GGA-PBEsol predicts that the band of the O-C stretch of CH3 bonded to O (the 3rd highest in wavenumber of 3 such; one mode per cell) at the reacting site before the step O-Hf(OMe)3* + H2S → O-Hf(OMe)2(SH)* + MeOH (earlier: Hf(OMe)4 monomer binds at O-H and loses OMe as MeOH) on α-cristobalite SiO<sub>2</sub>(101) surface with 4.9 single silanol groups per nm² (simulation cell of 1.6 nm²) (remark: not checked against measurements; rough, from few k-points) has an I<sub>IR</sub> per cell (in-plane, x + y) of 230 km/mol.